DFT results

With SevenNet-0 (machine-learned potential), we obtain for the Mn_Ag defect in face-centered cubic silver (1-in-27 replacement) a substitution energy of 0.52 eV.

Calculations on the V_C× defect (site 2 of 2) in 4H-silicon carbide (72-atom simulation cell) with r²SCAN (remark: doubtful) yield a total magnetization of the cell of 2 μB.

Calculations on Sb substituting for Pb in SnPb2Si3Ge6 (space group P31m) (1 in 6) with r²SCAN yield a calculated E_gap (HOMO-LUMO) of 0.000 eV.

With SevenNet-0+D3(BJ) (machine-learned potential), we obtain for an atomically thin sheet of As2Ge3P4Si3 (space group Cm, no. 8) (layer count 2) a cleaving energy of 0.42 J/m2.